Computed values

cobalt disilicide (331), CaF₂ structure, non-reconstructed, cut off-axis from (111), complete Si–Co–Si sandwich atop each terrace, step-edge termination of minimum PBEsol energy midway between the Si-rich and Co-rich limits, fewest neighbors on Co (6), no excess of either element / RPBE on rescaled PBEsol geometries (remark: not checked against measurements) / work function 4.8 eV
pristine NiAl (110) facet, C atom (bonded to O and Cr, and to Ni of the surface; one of 2 alike) of intact adsorbed Cr(CO)6, areal coverage of 1.08 per square nanometer / r2SCAN on r2SCAN+rVV10 geometries (remark: at best metastable, as a reacted form is lower) / Bader charge of C (ground state) 0.43 e / Bader charge of C (with the core hole, counting its charge) -0.30 e / adsorbate's gain of Bader electrons with the core hole (which overstates the charge transfer) 1.14
ReCoB (Pnma, No. 62), structure optimized with r2SCAN, axes chosen so that c > a > b / LAK / ballistic conductance per area (across the (001) plane) 0.500 ×10¹⁵ S/m² / ballistic conductance per area (across the (100) plane) 0.375 ×10¹⁵ S/m² / ballistic conductance per area (across the (010) plane) 0.740 ×10¹⁵ S/m² / ballistic conductance per area (across the (110) plane) 0.667 ×10¹⁵ S/m² / ballistic conductance per area (across the (101) plane) 0.434 ×10¹⁵ S/m² / ballistic conductance per area (across the (011) plane) 0.692 ×10¹⁵ S/m²
the reaction CHNH* → HCN* + H* on Ru(10-15) / RPBE//rev-vdW-DF2 / activation barrier from the adsorbed reactant 1.10 eV
freestanding HfO2 membrane with (-101) faces and 8 cation layers, derived from the monoclinic P21/c polymorph, 3 × (O → NH) per face per cell, cell area 35 Å² / r2SCAN+rVV10 (remark: not checked against measurements) / surface stress along the cell's 5.18 Å edge (positive if tensile) 1.03 N/m / surface stress perpendicular to the cell's 5.18 Å edge (positive if tensile) 0.32 N/m / magnitude of the shear surface stress along the cell's 5.18 Å edge 0.00 N/m
a-HfO2/a-InGaZnO4 interface with a nearby oxygen vacancy, at a depth of 4.0 Å in amorphous InGaZnO4 from interface 1, 3-fold coordinated by Ga / TASK (remark: one site in one model; includes a wider rearrangement of the stack; not converged with the cell's size; a lower structure may be missing; the same calculation in HSE06 missed its lab check) / effective correlation energy U (charge +1) -1.34 eV
gallium mononitride, vacant Ga site paired with Ga-site Sn (Va_Ga–Sn_Ga), charge -1, spin 1/2, about C1 symmetry, nucleus: N with 4 Ga at 1.94 to 1.96 Å, 2.97 Å from the atom with the most spin, the higher in isotropic coupling's size of 2 such / HSE / isotropic ¹⁴N hyperfine coupling a 5.12 MHz / axial ¹⁴N hyperfine coupling b (A∥ = a + 2b) 2.07 MHz / quadrupole coupling eQVzz/h of ¹⁴N -0.05 MHz / net spin on the atom (in its Voronoi cell) 0.036 electrons / net s spin on the atom (in its PAW sphere) 0.002 electrons / net p spin on the atom (in its PAW sphere) 0.026 electrons
an isolated pair of neutral C and Sc atoms, lowest electronic state found, relative to the separate atoms / scalar-relativistic LDA (remark: not checked against measurements) / interaction energy (1.4 Å apart) -2.720 eV / interaction energy (1.5 Å apart) -3.929 eV
HCl/β-Si3N4(10-10) (4.5 molecules nm⁻² adsorbed on the clean surface), removal of one surface atom as NH3(g), 1.32 nm² slab cell / HSE06//r2SCAN+rVV10 (remark: not checked against measurements; a rebuilt layer, which a real surface needn't reach; an upper bound) / removal energy (at the easiest site found, with any ligands taken from the surface) 6.69 eV
cleavage of the RuF3–Cl bond in gas-phase RuF3Cl / PBE0-D3(BJ)//ωB97X-D3(BJ) (remark: not checked against measurements; a ground state's spin is unsure) / bond dissociation energy at 0 K 2.49 eV
rutile GeO2 (P42/mnm), P on Ge's site, charge +1 / GGA-PBEsol / distance from P to O (the 4 nearest O) 1.74 Å / stretching force constant between P and O (the 4 nearest O) 4.4 eV/Å² / distance from P to O (the 5th to 6th nearest O) 1.79 Å / stretching force constant between P and O (the 5th to 6th nearest O) -0.4 eV/Å²
gaseous MoO2(OSi(CH3)(OSiH3)2)Br / ωB97X-D3(BJ) / dipole moment 2.99 D
α-cristobalite SiO2(101) with 4.9 ≡Si-OH per nm² (one OH per surface Si bearing it), etch step (*O)3SiF + HF(g) + H2O(g) → (*O)2SiF2 + *OH + H2O(g) (HF breaking the Si-O back bond, with H2O as the proton's relay), 1.63 nm² slab cell / ωB97M-V//r2SCAN+rVV10 (remark: r2SCAN+rVV10 missed its lab check on barriers; a better way to the gas may need less; a lower path may exist) / overall barrier (largest rise from any state to a later one, desorption included) 1.37 eV
Si(100)-(2×1) with one OH and one H on each dimer, all OH on the same side of the dimer row, etch step (*Si)2(*SiH)Si(OH) + HF(g) + H2O(g) → (*Si)(*SiH)SiF(OH) + *SiH + H2O(g) (HF breaking the Si-Si back bond, with H2O as the proton's relay), 1.18 nm² slab cell / rev-vdW-DF2//r2SCAN+rVV10 (remark: not checked against measurements) / co-adsorption energy of both molecules before reaction (negative if bound) -1.39 eV / reaction energy (from the separated reactants to the separated products) -0.87 eV / reaction energy (from the separated reactants to the adsorbed products, before desorption) -1.36 eV / desorption energy of the gaseous product 0.49 eV
a 6-atom Ti cluster on a free monolayer of MoS2, with one top S in 16 missing, lowest form found, unreacted with the surface / r2SCAN+rVV10 (remark: this method missed its lab check; rests on an intact structure that is metastable against reacting with the surface; the flat form isn't level) / energy per atom relative to the bulk metal 1.02 eV / binding energy per atom against free atoms (positive if bound) 3.85 eV
carbon dangling bond (three silicon neighbors) with added fluorine near the interface between SiO2 and the (11-20) face of 4H-SiC, 4H-SiC side, 0.9 Å from interface no. 1 / r²SCAN (remark: one site in one model; the site was built around H, so may be tight; a lower structure may be missing; not checked against measurements) / binding energy (positive if bound) relative to interstitial F 5.7 Å into the 4H-SiC (Fermi level at the VBM of 4H-SiC) 3.95 eV / binding energy (positive if bound) relative to interstitial F 5.7 Å into the 4H-SiC (Fermi level at mid-gap of 4H-SiC) 3.72 eV / binding energy (positive if bound) relative to interstitial F 5.7 Å into the 4H-SiC (Fermi level at the CBM of 4H-SiC) 1.31 eV